{"formula": "TlGaPAs", "sg": "Pmm2", "xc": "MACE-MPA-0 (machine-learned potential)", "Voigt–Reuss–Hill shear modulus [GPa]": 20.83, "aggregate Young's modulus Y (VRH) [GPa]": 55.86, "Poisson's ratio (Voigt–Reuss–Hill average)": 0.341, "aggregate compressional wave velocity VP [km/s]": 3.744, "transverse acoustic velocity vT in polycrystalline form [km/s]": 1.841, "θD from the mean sound velocity [K]": 208.6}